- aluminum nitride AlN, Ti_Al-Zn_Al, charge -1, spin 1/2, about Cs symmetry, nucleus: Ti with 4 N at 1.90 to 2.10 Å, part of the defect and with the most spin: DD-PBE0 on HSE06 geometries (remark: not checked against measurements) quadrupole coupling constant eQV_zz/h for titanium-47 28.1 MHz
- tetragonal SrTiO₃, Au_Ti, charge 0, spin 1/2, about C1 symmetry, nucleus: Ti with 6 O at 1.83 to 2.02 Å, 3.95 Å from the atom with the most spin: HSE06 hybrid DFT (remark: not checked against measurements; this charge is never the stable one; some of the distortion may be the host's own) quadrupole coupling constant eQV_zz/h for titanium-47 -19.2 MHz, EFG asymmetry parameter η 0.30
- magnesium oxide MgO, B_Mg-Ti_Mg, charge -1, spin 1, about Cs symmetry, nucleus: Ti with 6 O at 2.08 to 2.28 Å and 1 B at 2.17 Å, part of the defect and with the most spin: PBEsol on HSE06 geometries (remark: not checked against measurements) quadrupole coupling constant eQV_zz/h for titanium-47 -40.7 MHz
- rutile TiO2 [P42/mnm], Ga on Ti's site next to a vacancy of O, charge 0, spin 1/2, about C1 symmetry, nucleus: Ti with 6 O at 1.84 to 2.06 Å, 2.82 Å from the atom with the most spin: PBEsol on HSE06 geometries (remark: not checked against measurements; the defect's images may have set the spin's place) quadrupole coupling constant eQV_zz/h for titanium-47 21.6 MHz
- baddeleyite-type HfO₂, Ti_Hf-Zr_Hf, charge +1, spin 1/2, about C1 symmetry, nucleus: Ti with 7 O at 1.88 to 2.24 Å, part of the defect, 2.06 Å from the atom with the most spin: PBEsol on HSE06 geometries (remark: not checked against measurements) quadrupole coupling constant eQV_zz/h for titanium-47 12.0 MHz